With HSEsol, we obtain for a P dopant on a S site (next to 1 Ca and 3 Cd) in CdHgCa₂S₄ in P3m1, trigonal (25% P) (remark: doubtful) a total spin moment m_s of the cell of 0.000 μ_B and a maximum local spin moment of 0.000 μ_B. Calculations on a Pb dopant on a Cr site in NaLiCr₂O₄ in P1̄, triclinic (1 in 8) with DFT (PBE) yield a total spin moment m_s of the cell of 2 μ_B and a maximum local spin moment of 2.377 μ_B. With DFT (PBE), we obtain for a neutral missing Cd atom in CdZn₂O₃ in P3m1, trigonal (24-atom cell) a total spin moment m_s of the cell of 1.969 μ_B and a maximum local spin moment of 0.355 μ_B. With PBE+U, we obtain for a neutral O vacancy (next to 2 Hf and 1 V) in Hf2TiVO8 in P1 (36-atom cell) a total spin moment m_s of the cell of 3 μ_B and a maximum local spin moment of 1.491 μ_B. With DFT-LDA, we obtain for a N dopant on an O site (site 1 of 2) in Y₄AsO₄Cl in P2/m, monoclinic (12.5% N) (remark: doubtful) a total spin moment m_s of the cell of 0.025 μ_B and a maximum local spin moment of 0.007 μ_B. With TASK, we obtain for a Sn dopant on a Sc site in GaScAl₂O₆ in R3, rhombohedral (1 in 4) a total spin moment m_s of the cell of 1 μ_B and a maximum local spin moment of 0.355 μ_B. With HSEsol, we obtain for a neutral Pb-on-P antisite in PbCdPF in P4/nmm (32-atom cell) (remark: doubtful) a total spin moment m_s of the cell of 1 μ_B. With LAK, we obtain for S substituting for Br in Mg4AsBr3Cl2 in P31m (1 in 9) a total spin moment m_s of the cell of 1 μ_B and a maximum local spin moment of 0.326 μ_B. Calculations on a P dopant on a S site (site 4 of 4) in MgS in P6₃mc, hexagonal (1 in 24) with DFT (PBEsol) yield a total spin moment m_s of the cell of 1 μ_B and a maximum local spin moment of 0.358 μ_B. With BLYP, we obtain for a neutral missing O atom (next to 1 Co, 1 Ge and 2 Mg) in MgCoGeO₄ in Imma, orthorhombic (28-atom cell) a total spin moment m_s of the cell of 0.000 μ_B and a maximum local spin moment of 2.532 μ_B. With DFT (PBEsol), we obtain for an As dopant on a Se site in Cd₂SSe in P3m1, trigonal (1 in 9) (remark: doubtful) a total spin moment m_s of the cell of 0.500 μ_B and a maximum local spin moment of 0.103 μ_B. With DFT (PBEsol), we obtain for an O dopant on a F site in sellaite (MgF₂) (under -2.4% of biaxial strain in the (001) plane, 6.25% O) a total spin moment m_s of the cell of 1 μ_B and a maximum local spin moment of 0.711 μ_B. With DFT (PBE), we obtain for a neutral missing N atom (site 4 of 8) in SiGe₅N₈ in Pm, monoclinic (28-atom cell) (remark: doubtful: the moment doesn't fit the electron count, so bands are partly filled on this k-mesh) a total spin moment m_s of the cell of 0.557 μ_B and a maximum local spin moment of 0.054 μ_B. Calculations on a neutral missing Mg atom (4-fold site) in Mg₃H₂Cl₄ in I4/mmm, tetragonal (36-atom cell) with DFT (PBE) yield a total spin moment m_s of the cell of 2 μ_B and a maximum local spin moment of 0.105 μ_B. Calculations on Ti substituting for Nb in Ba3MgNb2O9 in P-3m1 (25% Ti) with vdW-DF-cx (remark: doubtful: the cells may be in different spin or electronic states, so their differences needn't come from the stated change) yield a total spin moment m_s of the cell of 0.496 μ_B and a maximum local spin moment of 0.087 μ_B. Calculations on a neutral missing Hf atom in anatase HfO₂ (30-atom cell) with DFT (PBEsol) yield a total spin moment m_s of the cell of 4 μ_B and a maximum local spin moment of 0.516 μ_B. With r²SCAN+D4, we obtain for a neutral missing Al atom in AlSb (32-atom cell) (remark: doubtful: the moment doesn't fit the electron count, so bands are partly filled on this k-mesh) a total spin moment m_s of the cell of 1.889 μ_B and a maximum local spin moment of 0.143 μ_B. With DFT-LDA, we obtain for a C dopant on a N site (site 1 of 2) in phenacite-type Ge₃N₄ (1 in 16) a total spin moment m_s of the cell of 1 μ_B and a maximum local spin moment of 0.767 μ_B. Calculations on a neutral missing O atom in MgNiO₂ in R3̄m, rhombohedral (28-atom cell) with PBE+U yield a total spin moment m_s of the cell of 14 μ_B and a maximum local spin moment of 1.707 μ_B. With DFT (PBE), we obtain for a neutral missing Al atom in GaAlO₃ in R3̄, rhombohedral (40-atom cell) a total spin moment m_s of the cell of 3 μ_B and a maximum local spin moment of 0.249 μ_B. With B3LYP, we obtain for an In dopant on a Ge site in SnGeO₄ in I4₁/a, tetragonal (25% In) (remark: doubtful) a total spin moment m_s of the cell of 0.235 μ_B and a maximum local spin moment of 0.031 μ_B. With DFT (PBEsol), we obtain for a neutral Li vacancy (site 1 of 2) in Li3GaAl2O6 in C2/m (36-atom cell) a total spin moment m_s of the cell of 0.960 μ_B and a maximum local spin moment of 0.097 μ_B. Calculations on a Cl dopant on a Se site in 2H-WSe₂ (under +4.5% of biaxial strain in the (0001) plane, 1 in 16) with DFT-LDA (remark: doubtful) yield a total spin moment m_s of the cell of 0.001 μ_B and a maximum local spin moment of 0.000 μ_B. With B3LYP, we obtain for a neutral Mo vacancy (next to 3 S and 3 Se) in Mo2S2SeTe in P3m1 (24-atom cell) (remark: doubtful: the moment doesn't fit the electron count, so bands are partly filled on this k-mesh) a total spin moment m_s of the cell of 1.5 μ_B and a maximum local spin moment of 0.276 μ_B. With DFT (PBEsol), we obtain for a neutral missing Tl atom in Tl₂SiF₆ in Fm3̄m, cubic (36-atom cell) a total spin moment m_s of the cell of 1 μ_B and a maximum local spin moment of 0.343 μ_B. Calculations on a Zn dopant on a Bi site (4-fold site) in a sheet of Bi₂OS₂ (1 in 8) with DFT (PBEsol) (remark: doubtful) yield a total spin moment m_s of the cell of 0.182 μ_B and a maximum local spin moment of 0.037 μ_B. Calculations on a neutral Al vacancy (6-fold site) in theta-Al2O3 in C2/m (30-atom cell) with DFT (PBE) yield a total spin moment m_s of the cell of 3 μ_B and a maximum local spin moment of 0.424 μ_B. With DFT (PBE), we obtain for a Ge dopant on a P site in CsH₂PO₄ in P2₁/m, monoclinic (1 in 4) (remark: doubtful) a total spin moment m_s of the cell of 1 μ_B. With LAK, we obtain for a Si dopant on a N site in nitratine (NaNO₃) (25% Si) a total spin moment m_s of the cell of 0.999 μ_B and a maximum local spin moment of 0.296 μ_B. With r²SCAN+D4, we obtain for a neutral Ga vacancy in GaAl5N6 in P3m1 (48-atom cell) a total spin moment m_s of the cell of 3 μ_B and a maximum local spin moment of 0.530 μ_B. With DFT (PBEsol), we obtain for a C dopant on a N site (site 7 of 8) in GeSi₅N₈ in Pm, monoclinic (12.5% C) a total spin moment m_s of the cell of 1 μ_B and a maximum local spin moment of 0.341 μ_B. With r2SCAN meta-GGA, we obtain for a N dopant on an O site in PbSb2O6-type CaSb₂O₆ (4.17% N) a total spin moment m_s of the cell of 1 μ_B and a maximum local spin moment of 0.706 μ_B.